{"compound": "monoclinic ReMn22B6", "space_group": "Cm", "method": "r2SCAN", "density [g/cm³]": 7.45, "cohesive energy [eV/atom]": 4.13, "states at Fermi level [per eV per atom]": 0.489}
{"compound": "Cr2Si", "space_group": "I4/mmm", "method": "r2SCAN", "density [g/cm³]": 6.24, "cohesive energy [eV/atom]": 3.95, "states at Fermi level [per eV per atom]": 1.029}